First-principles data

RbHgBi (P6<sub>3</sub>/mmc) by r²SCAN+rVV10 => modulus of rigidity 12 GPa, Young's modulus 30 GPa
Ti<sub>2</sub>CrPd (Fm-3m) by r²SCAN => magnetic moment per atom 0.00 Bohr magnetons per atom
Sr<sub>2</sub>NiNbO<sub>6</sub> (Fm-3m) by r²SCAN => enthalpy of formation -2.68 eV atom⁻¹
Sr<sub>2</sub>PbO<sub>4</sub> (strontium orthoplumbate) (Pbam) by r²SCAN => magnetic moment per atom 0.00 Bohr magnetons per atom
orthorhombic caesium calcium iodide (Pnma) by r²SCAN => mass density 4.09 g/cm^3, energy above the convex hull of competing phases -15 meV/atom, cohesive energy of the solid 3.17 eV atom⁻¹ [experiment: density 4.1 g/cm³ (single crystal)]
Ba<sub>2</sub>CuF<sub>6</sub> (Cmce) by PBE0 => enthalpy of formation -3.34 eV atom⁻¹
Ba<sub>3</sub>Ni<sub>6</sub>V<sub>2</sub>O<sub>8</sub>(AsO<sub>4</sub>)<sub>4</sub> (P1) by HSE => computed E<sub>gap</sub> 4.45 eV
α-bismuth orthotantalate by derived from r²SCAN and from the RPA on formation and cohesion (on r²SCAN's orbitals) => unsigned error in the DFT E<sub>form</sub> relative to RPA 0.037 eV atom⁻¹